Calculated properties

bromine-assisted activation H2* + Br* → HBr* + H* on Mo(110) precovered with 3.6 Br per nm², A = 1.12 nm² by harmonic transition-state theory on optB88-vdW//rev-vdW-DF2 (remark: the same calculation in rev-vdW-DF2 missed its lab check on clean surfaces' barriers; no saddle was found on the path) → log10 of the forward rate coefficient in s⁻¹ per surface site at 200 °C, for unit coverages of the reactants -6.1, log10 of the forward rate coefficient in s⁻¹ per surface site at 300 °C, for unit coverages of the reactants -2.6, log10 of the forward rate coefficient in s⁻¹ per surface site at 400 °C, for unit coverages of the reactants -0.2, log10 of the reverse reaction rate per site in s⁻¹ at unit coverages and 300 °C 9.0
MoF6 + SiH3 → MoF5 + SiH3F reaction with all species adsorbed on the Si-terminated (112) surface of the tetragonal phase of MoSi2 by harmonic transition-state theory on RPBE//rev-vdW-DF2 (remark: the saddle is only one stage's, and another may be higher; DFT didn't follow the whole path) → log10 of the forward rate coefficient in s⁻¹ per surface site at 200 °C, for unit coverages of the reactants -5.7, log10 of the forward rate coefficient in s⁻¹ per surface site at 300 °C, for unit coverages of the reactants -2.6, log10 of the forward rate coefficient in s⁻¹ per surface site at 400 °C, for unit coverages of the reactants -0.4, log10 of the reverse reaction rate per site in s⁻¹ at unit coverages and 300 °C 0.5
AlH(CH3)2Cl* + Ti(CH3)Cl2* -> Ti(CH3)2Cl2* + AlH(CH3)Cl* on γ-TiAl(110) with Al termination by harmonic transition-state theory on r2SCAN+rVV10//rev-vdW-DF2 (remark: the same calculation in rev-vdW-DF2 missed its lab check on barriers; a bond is so stretched that an adsorbate may be little more than its pieces; the energy of spin polarization is rev-vdW-DF2's; close to its periodic image, so may depend on the cell's size; a lower path, on which other bonds change too, may exist; the barrier may be far too high, as the path may not begin at the reactant's lowest pose; only an estimate, as no saddle converged; the slab's lower magnetic state isn't used) → log10 of the forward rate coefficient in s⁻¹ per surface site at 200 °C, for unit coverages of the reactants 3.5, log10 of the forward rate coefficient in s⁻¹ per surface site at 300 °C, for unit coverages of the reactants 5.2, log10 of the forward rate coefficient in s⁻¹ per surface site at 400 °C, for unit coverages of the reactants 6.3
surface decomposition of CCN* to C2* + N* on the Si termination of CoSi2(111) by harmonic transition-state theory on rev-vdW-DF2 (remark: this method missed its lab check on barriers; the surface itself rearranges) → log10(k_1/s⁻¹), forward step, T = 200 °C 0.7, log10(k_1/s⁻¹), forward step, T = 300 °C 2.8, log10(k_1/s⁻¹), forward step, T = 400 °C 4.3, log10 of the reverse reaction rate per site in s⁻¹ at unit coverages and 300 °C 9.5
decomposition of surface-bound NH2NH to surface-bound NHNH and hydrogen adatom on Ru(10-11) by harmonic transition-state theory on rev-vdW-DF2 (remark: this method missed its lab check on barriers) → log10(k_1/s⁻¹), forward step, T = 200 °C 6.6, log10(k_1/s⁻¹), forward step, T = 300 °C 7.7, log10(k_1/s⁻¹), forward step, T = 400 °C 8.5, log10 of the reverse reaction rate per site in s⁻¹ at unit coverages and 300 °C 0.4
Al(CH3CH(CH2)CH3)2* + TaI5* → Al(CH3CH(CH2)CH3)2I* + TaI4* on the Al-terminated Al3Ta(110) surface by harmonic transition-state theory on r2SCAN+rVV10//rev-vdW-DF2 (remark: the same calculation in rev-vdW-DF2 missed its lab check on barriers; close to its periodic image, so may depend on the cell's size; a lower minimum lies just before the saddle) → log10 of the forward rate coefficient in s⁻¹ per surface site at 200 °C, for unit coverages of the reactants 13.0, log10 of the forward rate coefficient in s⁻¹ per surface site at 300 °C, for unit coverages of the reactants 13.1, log10 of the forward rate coefficient in s⁻¹ per surface site at 400 °C, for unit coverages of the reactants 12.9
surface decomposition of CH3C(CH2)NH* to CH3C(CH2)N* + H* on the Si termination of NiSi2(111) by harmonic transition-state theory on RPBE//rev-vdW-DF2 → log10(k_1/s⁻¹), forward step, T = 200 °C -0.8, log10(k_1/s⁻¹), forward step, T = 300 °C 1.6, log10(k_1/s⁻¹), forward step, T = 400 °C 3.3, log10 of the reverse reaction rate per site in s⁻¹ at unit coverages and 300 °C 3.5
CH3CHCH* → CH2CHCH* + H* on Al/Ir-terminated IrAl(110) by harmonic transition-state theory on optB88-vdW//rev-vdW-DF2 (remark: the same calculation in rev-vdW-DF2 missed its lab check on barriers) → log10(k_1/s⁻¹), forward step, T = 200 °C 3.5, log10(k_1/s⁻¹), forward step, T = 300 °C 5.2, log10(k_1/s⁻¹), forward step, T = 400 °C 6.4, log10 of the reverse reaction rate per site in s⁻¹ at unit coverages and 300 °C 4.4
the reaction Ir(CH2CHCH2)(CO)3* → Ir(CH2CCH2)(CO)3* + H* on Si-terminated IrSi(011) (axes b < a < c) by harmonic transition-state theory on RPBE//rev-vdW-DF2 → log10(k_1/s⁻¹), forward step, T = 200 °C -0.5, log10(k_1/s⁻¹), forward step, T = 300 °C 1.9, log10(k_1/s⁻¹), forward step, T = 400 °C 3.7, log10 of the reverse reaction rate per site in s⁻¹ at unit coverages and 300 °C 0.2, log10 of the reactive sticking coefficient at 300 °C -10.1
the reaction cyclo[CH(SiCl)CHCHCHCH]* → cyclo[CH(Si)CHCHCHCH]* + Cl* on Si-terminated Mo3Si(110) by harmonic transition-state theory on optB88-vdW//rev-vdW-DF2 (remark: the same calculation in rev-vdW-DF2 missed its lab check on barriers) → log10(k_1/s⁻¹), forward step, T = 200 °C 8.1, log10(k_1/s⁻¹), forward step, T = 300 °C 9.2, log10(k_1/s⁻¹), forward step, T = 400 °C 10.0, log10 of the reverse reaction rate per site in s⁻¹ at unit coverages and 300 °C 10.5
reaction Mo(NH3)* → Mo* + NH3* on Mo/N-terminated β-Mo2N(001) by harmonic transition-state theory on optB88-vdW//rev-vdW-DF2 (remark: the same calculation in rev-vdW-DF2 missed its lab check on barriers) → log10(k_1/s⁻¹), forward step, T = 200 °C 4.4, log10(k_1/s⁻¹), forward step, T = 300 °C 5.8, log10(k_1/s⁻¹), forward step, T = 400 °C 6.7
NH2 + O → NH + OH reaction with all species adsorbed on W(110) by harmonic transition-state theory on RPBE//rev-vdW-DF2 → log10 of the forward rate coefficient in s⁻¹ per surface site at 200 °C, for unit coverages of the reactants 1.5, log10 of the forward rate coefficient in s⁻¹ per surface site at 300 °C, for unit coverages of the reactants 3.5, log10 of the forward rate coefficient in s⁻¹ per surface site at 400 °C, for unit coverages of the reactants 4.9, log10 of the reverse reaction rate per site in s⁻¹ at unit coverages and 300 °C 6.5
H abstraction from adsorbed SiH3OC(CH3)(CHC(CH3)(O)), giving SiH2OC(CH3)(CHC(CH3)(O))* + H*, on Cu(111) by harmonic transition-state theory on r2SCAN+rVV10//rev-vdW-DF2 (remark: the same calculation in rev-vdW-DF2 missed its lab check on barriers; a lower, chelated state may have been missed; it probably has a faster way to split) → log10(k_1/s⁻¹), forward step, T = 200 °C 12.7, log10(k_1/s⁻¹), forward step, T = 300 °C 12.6, log10(k_1/s⁻¹), forward step, T = 400 °C 12.6
decomposition of surface-bound CH3C(O)CHCCHC to surface-bound CH2C(O)CHCCHC and hydrogen adatom on Ir(111) by harmonic transition-state theory on optB88-vdW//rev-vdW-DF2 (remark: the same calculation in rev-vdW-DF2 missed its lab check on barriers) → log10(k_1/s⁻¹), forward step, T = 200 °C 4.1, log10(k_1/s⁻¹), forward step, T = 300 °C 5.5, log10(k_1/s⁻¹), forward step, T = 400 °C 6.5, log10 of the reverse reaction rate per site in s⁻¹ at unit coverages and 300 °C 4.7
reaction HBr* → Br* + H* on Si-terminated TiSi(210) (axes b < c < a) by harmonic transition-state theory on r2SCAN+rVV10//rev-vdW-DF2 (remark: the same calculation in rev-vdW-DF2 missed its lab check on barriers; the saddle is mainly another motion than the bond's breaking) → log10(k_1/s⁻¹), forward step, T = 200 °C 12.8, log10(k_1/s⁻¹), forward step, T = 300 °C 12.8, log10(k_1/s⁻¹), forward step, T = 400 °C 12.9, log10 of the reverse reaction rate per site in s⁻¹ at unit coverages and 300 °C 1.9, log10 of the reactive sticking coefficient at 300 °C 0.0
the reaction Ni(CH3CH(CH3)NC(CH3)NC(CH3)CH3)(iPr-amd)* → Ni(iPr-amd)* + CH3CH(CH3)NC(CH3)NC(CH3)CH3* on Ni-terminated δ-Ni2Si(100) (axes b < a < c), iPr-amd: N,N'-diisopropylacetamidinate by harmonic transition-state theory on r2SCAN+rVV10//rev-vdW-DF2 (remark: the same calculation in rev-vdW-DF2 missed its lab check on barriers) → log10(k_1/s⁻¹), forward step, T = 200 °C 11.6, log10(k_1/s⁻¹), forward step, T = 300 °C 11.8, log10(k_1/s⁻¹), forward step, T = 400 °C 12.0, log10 of the reverse reaction rate per site in s⁻¹ at unit coverages and 300 °C 2.0
decomposition of surface-bound CH2C(O)CHC(CH2)O to surface-bound CH2C(O)CHC(CH)O and H on Rh(111) with 6.0 coadsorbed CO per nm², A = 1.01 nm² by harmonic transition-state theory on rev-vdW-DF2 (remark: this method missed its lab check on clean surfaces' barriers) → log10(k_1/s⁻¹), forward step, T = 200 °C 1.9, log10(k_1/s⁻¹), forward step, T = 300 °C 3.9, log10(k_1/s⁻¹), forward step, T = 400 °C 5.3, log10 of the reverse reaction rate per site in s⁻¹ at unit coverages and 300 °C 7.3
reaction Rh(acac)(CO)2* → Rh(acac)(CO)* + CO* on Al/Rh-terminated RhAl(110), acac: acetylacetonate by harmonic transition-state theory on RPBE//rev-vdW-DF2 → log10(k_1/s⁻¹), forward step, T = 200 °C 12.6, log10(k_1/s⁻¹), forward step, T = 300 °C 12.9, log10(k_1/s⁻¹), forward step, T = 400 °C 13.1, log10 of the reverse reaction rate per site in s⁻¹ at unit coverages and 300 °C 2.3, log10 of the reactive sticking coefficient at 300 °C -4.1
CH3N(C)CH2C(CH2)O + O → CH3N(C)CH2C(CH)O + OH reaction with all species adsorbed on Ni(111) by harmonic transition-state theory on rev-vdW-DF2 (remark: this method missed its lab check on barriers) → log10 of the forward rate coefficient in s⁻¹ per surface site at 200 °C, for unit coverages of the reactants 1.6, log10 of the forward rate coefficient in s⁻¹ per surface site at 300 °C, for unit coverages of the reactants 3.6, log10 of the forward rate coefficient in s⁻¹ per surface site at 400 °C, for unit coverages of the reactants 5.0, log10 of the reverse reaction rate per site in s⁻¹ at unit coverages and 300 °C 5.5
reaction Ti(N(CH3)2)2(NH3)* → Ti(N(CH3)2)2(NH2)* + H* on N/Ti-terminated TiN(100) by harmonic transition-state theory on RPBE//rev-vdW-DF2 (remark: the barrier may be too low, as DFT didn't follow the whole path) → log10(k_1/s⁻¹), forward step, T = 200 °C 9.0, log10(k_1/s⁻¹), forward step, T = 300 °C 9.6, log10(k_1/s⁻¹), forward step, T = 400 °C 10.0, log10 of the reverse reaction rate per site in s⁻¹ at unit coverages and 300 °C 6.1
the reaction SiI2* → SiI* + I* on Si-terminated ZrSi2(021) (axes c < a < b) by harmonic transition-state theory on RPBE//rev-vdW-DF2 → log10(k_1/s⁻¹), forward step, T = 200 °C 10.8, log10(k_1/s⁻¹), forward step, T = 300 °C 11.1, log10(k_1/s⁻¹), forward step, T = 400 °C 11.3, log10 of the reverse reaction rate per site in s⁻¹ at unit coverages and 300 °C 1.5, log10 of the reactive sticking coefficient at 300 °C 0.0
the reaction TiF* → Ti* + F* on Al-terminated Al3Ti(110) by harmonic transition-state theory on r2SCAN+rVV10//rev-vdW-DF2 (remark: the same calculation in rev-vdW-DF2 missed its lab check on barriers) → log10(k_1/s⁻¹), forward step, T = 200 °C 0.0, log10(k_1/s⁻¹), forward step, T = 300 °C 2.1, log10(k_1/s⁻¹), forward step, T = 400 °C 3.6, log10 of the reverse reaction rate per site in s⁻¹ at unit coverages and 300 °C 10.7
the reaction CHNH2* → CNH2* + H* on Ni/Si-terminated NiSi(111) by harmonic transition-state theory on RPBE//rev-vdW-DF2 → log10(k_1/s⁻¹), forward step, T = 200 °C 2.6, log10(k_1/s⁻¹), forward step, T = 300 °C 4.7, log10(k_1/s⁻¹), forward step, T = 400 °C 6.1, log10 of the reverse reaction rate per site in s⁻¹ at unit coverages and 300 °C 7.3
decomposition of surface-bound C2H6 to C2H5* and H* on Ru/Si-terminated CsCl-type RuSi (110) by harmonic transition-state theory on RPBE//rev-vdW-DF2 (remark: the reactant is unbound in this method, so this means little) → log10(k_1/s⁻¹), forward step, T = 200 °C -0.8, log10(k_1/s⁻¹), forward step, T = 300 °C 1.3, log10(k_1/s⁻¹), forward step, T = 400 °C 2.9
NH2* + O* → NH* + OH* on CoAl(110) (Al/Co termination) by harmonic transition-state theory on rev-vdW-DF2 (remark: this method missed its lab check on barriers; a lower minimum lies just before the saddle) → log10 of the forward rate coefficient in s⁻¹ per surface site at 200 °C, for unit coverages of the reactants 5.3, log10 of the forward rate coefficient in s⁻¹ per surface site at 300 °C, for unit coverages of the reactants 6.6, log10 of the forward rate coefficient in s⁻¹ per surface site at 400 °C, for unit coverages of the reactants 7.6
the reaction SiCl2CH3* → SiClCH3* + Cl* on Si-terminated C54-TiSi2(111) by harmonic transition-state theory on rev-vdW-DF2 (remark: this method missed its lab check on barriers) → log10(k_1/s⁻¹), forward step, T = 200 °C 11.2, log10(k_1/s⁻¹), forward step, T = 300 °C 11.5, log10(k_1/s⁻¹), forward step, T = 400 °C 11.6, log10 of the reverse reaction rate per site in s⁻¹ at unit coverages and 300 °C 11.7
Al(C2H5)3* dissociation to Al(C2H5)2* and C2H5* on Al–Sc-terminated Al3Sc(111) with an adlayer of 16.4 Al atoms nm⁻², A = 1.16 nm² by harmonic transition-state theory on r2SCAN+rVV10//rev-vdW-DF2 (remark: the same calculation in rev-vdW-DF2 missed its lab check on clean surfaces' barriers; the surface itself rearranges; an adsorbed state may be short-lived; may be too fast, as any rise to the separated fragments isn't counted) → log10(k_1/s⁻¹), forward step, T = 200 °C 11.1, log10(k_1/s⁻¹), forward step, T = 300 °C 11.4, log10(k_1/s⁻¹), forward step, T = 400 °C 11.6
reaction AlH(N(CH3)2)* → Al(N(CH3)2)* + H* on Al-terminated θ-CuAl2(001) by harmonic transition-state theory on r2SCAN+rVV10//rev-vdW-DF2 (remark: the same calculation in rev-vdW-DF2 missed its lab check on barriers) → log10(k_1/s⁻¹), forward step, T = 200 °C 2.1, log10(k_1/s⁻¹), forward step, T = 300 °C 4.0, log10(k_1/s⁻¹), forward step, T = 400 °C 5.3, log10 of the reverse reaction rate per site in s⁻¹ at unit coverages and 300 °C 8.3
C2H5 + O → CH3CH + OH reaction with all species adsorbed on Pt(111) by harmonic transition-state theory on RPBE//rev-vdW-DF2 → log10 of the forward rate coefficient in s⁻¹ per surface site at 200 °C, for unit coverages of the reactants -0.3, log10 of the forward rate coefficient in s⁻¹ per surface site at 300 °C, for unit coverages of the reactants 1.9, log10 of the forward rate coefficient in s⁻¹ per surface site at 400 °C, for unit coverages of the reactants 3.5, log10 of the reverse reaction rate per site in s⁻¹ at unit coverages and 300 °C 2.8